First-principles data

compound & symmetry & case & method & remark & result \\
\hline
PtBr⁺ + Br + 2e⁻ channel in electron ionization of gaseous PtBr$_2$ & - & - & ωB97M-V//ωB97X-D3(BJ) & not checked against measurements & thermochemical threshold energy at 0 K 12.09 eV \\
cyclo[C(C(CH2)2)CHCHC(CH3)CHCH] adsorbed on Ru(10-15) & - & - & optB88-vdW//rev-vdW-DF2 & the same calculation in rev-vdW-DF2 missed its lab check & formation energy (against CH4(g) and H2(g)) 6.42 eV \\
amorphous InGaZnO4 & - & O atom (neighbours Ga at 2.00 Å (which has 4 O), Zn at 2.08 Å (4 O), In at 2.09 Å (4 O), Zn at 2.14 Å (4 O); 3.72 Å from the defect) at interstitial H (charge -1; as H on metal; nearest metals Zn at 1.6 Å, Ga at 1.9 Å, Zn at 2.7 Å, Zn at 3.0 Å and Zn at 3.6 Å) & HSE06 ΔSCF on r2SCAN geometries & not checked against measurements; a learned potential made the glass; usually not the lowest form at this charge; without the cell's charged background, about 0.2 eV higher per unit of positive charge & core-level O 1s binding-energy shift (relative to its element's mean in the defect-free film) 0.39 eV \\
aqueous-phase scission of the germanium–oxygen bond in Ge(OH)$_3$-OGe(OH)$_3$ (a molecular model for GeO$_2$) by the H$_2$PO$_4$⁻ ion & - & 3 additional explicit water molecules, 1 M etchant, associative pathway, not the lowest path found & ωB97M-V/SMD//B3LYP-D4 & this method missed its lab check & Gibbs energy barrier at 25 °C (largest rise from the reactants or any minimum reached first) 39.7 kJ/mol \\
a-Al$_2$O$_3$ with an OH site density of 7.2 sites/nm² & - & reaction [C2F3O2]* + MoO2Cl2 → Cl* + [C2F3O2]MoO2Cl* at a full inhibitor layer of CF3COOH (bound by CF3COOH + OH* → C2O2F3* + H2O; 3.6 per nm²), slab cell with a surface area of 1.11 nm² & ωB97M-V//r2SCAN+rVV10 & not checked against measurements; a chelated product may be lower; one patch of a glass that a learned potential made; other bonds change too; the slab has a lower form & reaction energy (from the separated reactants to the adsorbed products) 0.23 eV \\
gadolinium-doped wurtzite GaN (4.17% of cation sites) & - & zero stress, one Ga$_{46}$Gd$_2$N$_{48}$ SQS supercell, best unconstrained minimum-energy path found for switching 48 f.u. & LDA & not checked against measurements & switching barrier 112.7 meV per formula unit \\
first intermediate in the aqueous cleavage of the Si-Si bond of Si(GeH3)2(OH)-SiH3 (a cluster model of SiGe) by OH⁻ & - & 3 further explicit waters, etchant at 1 mol/L, associative path; at this point: adduct & ωB97M-V/SMD//B3LYP-D4 & - & Si-Si Wiberg bond order (bond to the leaving group) 0.92; intrinsic atomic orbital charge on the central Si 0.89 e; intrinsic atomic orbital charge on the leaving Si 0.29 e \\
Ruddlesden-Popper Sr$_2$TiO$_4$ supercell (4 f.u.) in which Sn replaces 2 of the Ti atoms & - & lowest arrangement found, stress-free, space group P21/c, the ideal Ruddlesden-Popper cell's axes a ≤ b, single domain at 0 K and fixed strain & LDA & the same calculation in r2SCAN+rVV10 missed its lab check & permittivity between fields of ±1 MV/cm (along b) 25.9; polarization induced by 1 MV/cm (along b) 2.21 μC/cm²; energy density stored at 1 MV/cm (along b) 1.11 J/cm³ \\
alpha-quartz SiO$_2$ & - & Au$_\text{Si}$ center, charge -2, spin 1/2, about C1 symmetry, nucleus: Si with 4 O at 1.56 to 1.65 Å, 3.35 Å from the atom with the most spin & PBEsol on HSE06 geometries & the isotropic part lacks core polarization & isotropic ²⁹Si hyperfine coupling a -8.50 MHz; axial ²⁹Si hyperfine coupling b (A∥ = a + 2b) -2.14 MHz \\
amorphous mixed oxide of indium, gallium and zinc in the atomic proportions 10:1:1 & - & In atom (bonded to 6 O; 3.98 Å from the defect) at interstitial H (charge -1; as H on metal; nearest metals Zn at 1.8 Å, In at 2.0 Å, In at 2.1 Å, Zn at 3.2 Å and In at 3.3 Å) & LAK on r2SCAN geometries & such values missed their lab check, which had only other elements; a learned potential made the glass; usually not the lowest form at this charge & quadrupole coupling C_Q of ¹¹⁵In 143 MHz \\
diamond cubic Si & Fd$\bar{3}$m, no. 227 & Zn$_\text{Si}$–Zn$_\text{Si}$ center, charge -1, spin 1/2, about C2h symmetry, nucleus: Si with 4 Si at 2.35 to 2.36 Å, 3.81 Å from the atom with the most spin, mean of 4 alike & PBEsol on HSE06 geometries & probably depends on the cell's size & net spin on the atom (in its Voronoi cell) 0.015 electrons \\
gaseous MoH2F⁻ & - & anion of: fluorodihydridomolybdenum & ωB97M-V//ωB97X-D3(BJ) & - & ground-state spin multiplicity 5 \\
monoclinic HfO$_2$ & P2$_1$/c, no. 14 & La$_\text{Hf}$–Va$_\text{O}$ center, on O bonded to 3 Hf at 2.08 Å on average, magnetization 0 μB per cell at charge -1 and 1 μB per cell at charge -2 & HISS & the host also self-traps holes; such values missed their lab check & vertical emission energy if radiative (hole capture at charge -2) 5.38 eV \\
a-Si$_3$N$_4$ with an areal density of 4.3 per nm² for NH$_2$ and 4.3 per nm² for NH & - & bis(ethylcyclopentadienyl)ruthenium adsorbed on a full inhibitor layer of 2,2,6,6-tetramethyl-3,5-heptanedione (enol) (bound by Hthd + NH2* → C11H19O2* + NH3; 1.7 per nm²), slab cell with a surface area of 1.16 nm² & transition-state theory on rev-vdW-DF2//r2SCAN+rVV10 & not checked against measurements; one patch of a glass that a learned potential made; the slab has a lower form; with estimated vibrations & Arrhenius activation energy of molecular desorption (250 °C) 0.61 eV; log10 of the rate constant of molecular desorption in s⁻¹ (150 °C) 10.9; log10 of the rate constant of molecular desorption in s⁻¹ (250 °C) 12.3 \\
C$_6$H$_6$ adsorbed on the N/Ti-terminated TiN(100) surface & - & - & optB88-vdW//rev-vdW-DF2 & the same calculation in rev-vdW-DF2 missed its lab check on binding energies & harmonic free energy of adsorption at 10 Pa (200 °C) 0.35 eV; harmonic free energy of adsorption at 10 Pa (300 °C) 0.57 eV; harmonic free energy of adsorption at 10 Pa (400 °C) 0.78 eV \\
wurtzite-type AlN with lithium substituted on 4.17% and silicon on 8.33% of the cation sites & - & stress-free, Al$_{42}$Si$_4$Li$_2$N$_{48}$ SQS supercell, one configuration & PBEsol & the same calculation in r2SCAN+rVV10 missed its lab check & optical permittivity perpendicular to c 4.56; optical permittivity along c 4.79 \\
amorphous mixed oxide of indium, gallium and zinc in the atomic proportions 5:1:6 & - & In atom (bonded to 6 O at 2.09 to 2.44 Å), no defects, quench #3 & r2SCAN & such values missed their lab check, which had only other elements; a learned potential made the glass; the sign means little, as η is near 1 & quadrupole coupling C_Q of ¹¹⁵In 267 MHz; field-gradient asymmetry η 0.96 \\
Langmuir–Hinshelwood step MoO$_2$Br$_2$* + H* → MoO$_2$Br* + HBr* on the Si-terminated (10$\bar{1}$1) plane of hexagonal-phase MoSi$_2$ & - & - & RPBE//rev-vdW-DF2 & this method puts whole depositions too far uphill & reaction energy (each species adsorbed separately) 0.81 eV \\
BOC(CH$_3$)(CHC(CH$_3$)(O))_ad → acac_ad + B_ad on molybdenum (321) & - & acac: acetylacetonate & harmonic transition-state theory on rev-vdW-DF2 & this method missed its lab check on barriers & log10 of the forward rate constant in s⁻¹ (200 °C) 7.0; log10 of the forward rate constant in s⁻¹ (300 °C) 8.1; log10 of the forward rate constant in s⁻¹ (400 °C) 8.8; log10 of the backward rate constant in s⁻¹ (300 °C, per site at unit coverages) 6.3 \\
In- and Nb-codoped o-ZrO$_2$ (Pca2₁), In at 3.12% and Nb at 3.12% of the cation sublattice & - & stress-free, one SQS (Zr$_{30}$InNbO$_{64}$), homogeneous switching, polar layers become spacers and spacers become polar & r2SCAN & the same calculation in r2SCAN+rVV10 missed its lab check; another path to the same state is lower; real films switch at far lower fields & intrinsic coercive field from the path's steepest slope (forward) 11.7 MV/cm; intrinsic coercive field from the path's steepest slope (backward) 11.6 MV/cm \\
interstitial H near the interface of GeO2 on Ge(001) & - & 6.3 Å into the Ge from interface 1, bonded to 2 Ge at charge +1, bonded to 1 Ge at charge -1 & HISS & one site in one model; a metastable level in HSE06; its depth differs with its charge; the same calculation in HSE06 missed its lab check & transition level above valence band of Ge (0/-1) 0.28 eV \\
wurtzite GaN & P63mc & interstitial Fe, charge +3, spin 5/2, about C3v symmetry, nucleus: N with 1 Fe at 1.94 Å and 4 Ga at 2.05 to 2.15 Å, 1.94 Å from the atom with the most spin, mean of 3 alike & r2SCAN on HSE06 geometries & - & quadrupole coupling eQVzz/h of ¹⁴N 0.24 MHz; net spin on the atom (in its Voronoi cell) 0.259 electrons \\
zinc-blende GaAs & F-43m & vacancy of Ga, in its lowest form at each charge & DD-r2SCAN & - & transition level above valence band (-1/-2) 0.51 eV; pressure coefficient of the transition level's height above the valence band (-1/-2) -6 meV/GPa; pressure coefficient of the transition level's depth below the conduction band (-1/-2) 120 meV/GPa \\
the gas-phase reaction Cu(iPr-fmd)2 → Cu(iPr-fmd) + iPr-fmd & - & iPr-fmd: N,N'-diisopropylformamidinato & a collision-limit estimate on PBE0-D3(BJ) & not checked against measurements & log10 of an upper bound on the high-pressure rate constant in s⁻¹ (200 °C) -8.8; log10 of an upper bound on the high-pressure rate constant in s⁻¹ (300 °C) -3.5; log10 of an upper bound on the high-pressure rate constant in s⁻¹ (400 °C) 0.1 \\
Cu_Si defect in the topmost plane of the Si-terminated (021) surface of ZrSi$_2$ & - & axes c < a < b & r2SCAN+rVV10 on rescaled rev-vdW-DF2 geometries & the same calculation in rev-vdW-DF2 missed its lab check on pure metals & substitution energy (Cu taken from solid Cu, Si returned to solid Si) 1.29 eV \\
3C-SiC & F$\bar{4}$3m, no. 216 & Va$_\text{Si}$ center, 3C polytype, charge +1, spin 1/2, about C2v symmetry, nucleus: Si with 4 C at 1.85 to 1.90 Å, 1.85 Å from the atom with the most spin, mean of 6 alike & PBEsol on HSE06 geometries & a lower, rearranged state exists; the state is in doubt; may be spin-contaminated; the isotropic part lacks core polarization & isotropic ²⁹Si hyperfine coupling a 16.8 MHz; axial ²⁹Si hyperfine coupling b (A∥ = a + 2b) 0.35 MHz \\
yttrium-doped wurtzite GaN (16.7% of cation sites) & - & (0001)-oriented film at -2% biaxial strain, single Ga$_{40}$Y$_8$N$_{48}$ special quasirandom structure & r2SCAN+rVV10 & - & volume per cation site 23.91 Å³; c/a ratio 1.656; mean internal parameter u 0.3749; mean in-plane stress (positive if tensile) -7.0 GPa \\
monoclinic HfZrO$_4$ & Pc, no. 7 & Ge$_\text{Hf}$ center, polar orthorhombic phase, Hf and Zr in alternate (001) planes, charge +1, spin 1/2, about C1 symmetry, nucleus: O with 1 Ge at 1.89 Å, 1 Zr at 2.39 Å and 1 Hf at 2.60 Å, with the most spin & HSE06 & - & principal ¹⁷O hyperfine value (smallest in size) 62.7 MHz; principal ¹⁷O hyperfine value (middle in size) 64.5 MHz; principal ¹⁷O hyperfine value (largest in size) -263 MHz; core-polarization part of the isotropic ¹⁷O hyperfine coupling 94.2 MHz \\
amorphous mixed oxide of indium, gallium and zinc in the atomic proportions 2:1:1 & - & O atom (bonded to 1 In, 1 Ga and 2 Zn; 3.45 Å from the defect) at an O vacancy holding one H (charge +1; as H on metal; the missing O was bonded to 3 In and 1 Zn; nearest metals In at 1.9 Å, In at 2.5 Å, Zn at 2.6 Å, In at 2.7 Å and In at 3.3 Å) & HSE06 on r2SCAN geometries & such values missed their lab check; a learned potential made the glass; includes a lasting rearrangement of the glass & quadrupole coupling C_Q of ¹⁷O 3.84 MHz \\
gaseous Zn(Me-amd)2 & - & name: bis(N,N'-dimethylacetamidinato)zinc & ωB97M-V without VV10//ωB97X-D3(BJ) & not checked against measurements & mean static electronic polarizability 23.5 Å³ \\
hydroxylated (111) surface of bixbyite In$_2$O$_3$ with 3.4 bridging OH groups per nm², following adsorption of 0.6 HCl per nm² & - & A = 1.78 nm² per surface cell & r2SCAN+rVV10 & a rebuilt layer, which a real surface needn't reach & mean Bader charge before the modification (surface In bonded to 1 Cl of the added atoms) 1.97 e; mean Bader charge after the modification (surface In bonded to 1 Cl of the added atoms) 1.93 e; mean length of the intact back bonds to O before the modification (surface In bonded to 1 Cl of the added atoms) 2.204 Å; mean length of the intact back bonds to O after the modification (surface In bonded to 1 Cl of the added atoms) 2.188 Å \\
amorphous mixed oxide of indium, gallium and zinc in the atomic proportions 1:3:2 & - & O atom (bonded to 2 Ga and 1 Zn; 2.43 Å from the defect) at an O vacancy (charge +2; the missing O was bonded to 2 In, 1 Ga and 1 Zn; nearest metals Ga at 2.1 Å, In at 2.3 Å, Zn at 2.5 Å, In at 2.7 Å and Ga at 3.6 Å) & LAK on r2SCAN geometries & such values missed their lab check; a learned potential made the glass; includes a lasting rearrangement of the glass & quadrupole coupling C_Q of ¹⁷O 4.58 MHz \\